cleavage of the B–O bond in the borosilicate glass model cluster B(OH)F-OSi(OH)3 by aqueous HF, associative pathway, 3 additional explicit waters, etchant concentration 1 mol/L by ωB97M-V/SMD//B3LYP-D4 (remark: this method missed its lab check) → electronic energy change from the isolated reactants to the product complex -66.6 kJ mol⁻¹
the aqueous cleavage of the Sn-O bond of Sn(OH)3-OSn(OH)3 (a cluster model of SnO2) by HF, no further explicit waters, etchant at 1 mol/L, a path on which the metal first binds the new group by ωB97M-V/SMD//B3LYP-D4 (remark: this method missed its lab check; includes the metal's uptake of water; the metal may hold too few waters; forms with a further bridge, which can be much lower, were left out) → electronic energy change from the isolated reactants to the product complex -57.2 kJ mol⁻¹
the aqueous cleavage of the Si-O bond of Si(OH)3-OSiH3 (a cluster model of SiO2) by HF with H3O⁺, 3 further explicit waters, etchant at 1 mol/L, its parts already together, associative path by ωB97M-V/SMD//B3LYP-D4 (remark: this method missed its lab check) → electronic energy change from the isolated reactants to the product complex -58.7 kJ mol⁻¹
Si-O bond-breaking step in wet etching of SiO2 (modeled by the Si(OH)3-OSiF3 cluster) by liquid water, associative route in pure H₂O, 3 explicit waters in addition to the reactants by ωB97M-V/SMD//B3LYP-D4 (remark: this method missed its lab check) → electronic energy change from the isolated reactants to the product complex -31.9 kJ mol⁻¹
the aqueous cleavage of the Si-Si bond of Si(SiH3)2(OH)-SiH3 (a cluster model of silicon) by F⁻, 1 further explicit water, etchant at 1 mol/L, associative path by ωB97M-V/SMD//B3LYP-D4 (remark: this method missed its lab check; with so few waters the separated reactants lie too high, so the etchant seems too reactive) → electronic energy change from the isolated reactants to the product complex -120.4 kJ mol⁻¹
aqueous cleavage of the Si-O bond of Si(OH)-O at a corner of the cage Si4O6, whose other corners bear H (a cluster model of SiO2) by water, associative route in pure H₂O, 3 explicit waters in addition to the reactants by ωB97M-V/SMD//B3LYP-D4 (remark: this method missed its lab check) → electronic energy change from the isolated reactants to the product complex -100.1 kJ mol⁻¹
HF attack on a Si(OH)2F-OSi(OH)3 cluster representing SiO2 with Si–O bond rupture in aqueous medium, associative pathway, 3 additional explicit waters, etchant concentration 1 mol/L by ωB97M-V/SMD//B3LYP-D4 (remark: this method missed its lab check) → electronic energy change from the isolated reactants to the product complex -59.0 kJ mol⁻¹
aqueous cleavage of the Si-O bond of Si(CH2NH2)(OH)2-OSiH3 (a cluster model of a low-k film or a silane's monolayer) by HF with H3O⁺, 3 additional explicit water molecules, 1 M preassociated etchant, associative pathway by ωB97M-V/SMD//B3LYP-D4 (remark: this method missed its lab check) → electronic energy change from the isolated reactants to the product complex -150.1 kJ mol⁻¹
reaction of the silicon oxynitride model cluster Si(OSiH3)2(NH2)-NHSiH3 with aqueous OH⁻ to break the Si–N bond, associative pathway, 3 additional explicit waters, etchant concentration 1 mol/L by ωB97M-V/SMD//B3LYP-D4 (remark: this method missed its lab check) → electronic energy change from the isolated reactants to the product complex -99.3 kJ mol⁻¹
aqueous-phase Si–O bond scission by HF + H3O⁺ in the SiO2 model cluster Si(OSiH3)3-OH, 3 additional explicit water molecules, 1 M preassociated etchant, associative pathway by ωB97M-V/SMD//B3LYP-D4 (remark: this method missed its lab check) → electronic energy change from the isolated reactants to the product complex -69.5 kJ mol⁻¹
aqueous cleavage of the B-N bond of B(NH2)(OH)-NHB(NH2)2 (a cluster model of boron nitride) by OH⁻, associative pathway, 3 additional explicit waters, etchant concentration 1 mol/L by ωB97M-V/SMD//B3LYP-D4 (remark: this method missed its lab check) → electronic energy change from the isolated reactants to the product complex -78.2 kJ mol⁻¹
breaking of the Si–O bond in the SiO2 model compound Si(OH)2F-OSi(OH)3 by HF combined with HCl under aqueous conditions, 3 additional explicit water molecules, 1 M preassociated etchant, associative pathway by ωB97M-V/SMD//B3LYP-D4 (remark: this method missed its lab check) → electronic energy change from the isolated reactants to the product complex -75.0 kJ mol⁻¹
OH⁻ attack on Si(OH)2F-H in water leading to Si–H cleavage, associative pathway, 3 additional explicit waters, etchant concentration 1 mol/L by ωB97M-V/SMD//B3LYP-D4 (remark: this method missed its lab check) → electronic energy change from the isolated reactants to the product complex -148.9 kJ mol⁻¹
HF-induced Si–Si bond scission in the silicon model cluster SiH2(OH)–SiH2OH in the aqueous phase, associative pathway, 3 additional explicit waters, etchant concentration 1 mol/L by ωB97M-V/SMD//B3LYP-D4 (remark: this method missed its lab check) → electronic energy change from the isolated reactants to the product complex -161.3 kJ mol⁻¹
NH2O⁻-mediated Si–O bond scission in the SiO2 model cluster Si(OSiH3)F2-OSiH3 in water, associative pathway, 3 additional explicit waters, etchant concentration 1 mol/L by ωB97M-V/SMD//B3LYP-D4 (remark: this method missed its lab check) → electronic energy change from the isolated reactants to the product complex -116.6 kJ mol⁻¹
aqueous-phase acidic hydrolysis of the silicon–nitrogen bond by H3O⁺ in silicon nitride modeled as the Si(OH)2F-NHSiH3 cluster, associative pathway, 3 additional explicit waters, etchant concentration 1 mol/L by ωB97M-V/SMD//B3LYP-D4 (remark: this method missed its lab check) → electronic energy change from the isolated reactants to the product complex -100.0 kJ mol⁻¹